Calculated properties

Task: estimate the DFT-r2SCAN result for ReAlGe in No. 107.
Answer: shear modulus 164 GPa and Young's modulus 390 GPa

Task: estimate the DFT-r2SCAN result for the (010) surface of Cu2SiTe3 in Pnnm.
Answer: ionization energy 4.81 eV

Task: estimate the Boltzmann equation in r²SCAN+U, with Na's mass set to 6.9 result for NaFe2Rh3O8 in No. 212 (temperature: 300, grain: 50, mass of: Na, mass: 6.9).
Answer: mean width of the phonons, as a share of their frequency, at 300 K by the Boltzmann equation in r2SCAN+U, with one element's mass changed 0.51 %, share of the lattice thermal conductivity that is tunnelling between modes at 300 K by the Boltzmann equation in r2SCAN+U, with one element's mass changed 1.83 %, share of the heat-carrying phonons' scattering that is by four-phonon collisions at 300 K by the Boltzmann equation in r2SCAN+U, with one element's mass changed 2.6 % and free path beyond which half of the heat is carried at 300 K by the Boltzmann equation in r2SCAN+U, with one element's mass changed 318.9 nm

Q: What does Boltzmann equation in r²SCAN give for Li2NiSi2 in No. 141 (temperature: 300)?
A: The mean width of the phonons, as a share of their frequency, at 300 K by the Boltzmann equation in r2SCAN is 2.07 % and the share of the lattice thermal conductivity that is tunnelling between modes at 300 K by the Boltzmann equation in r2SCAN is 8.76 %.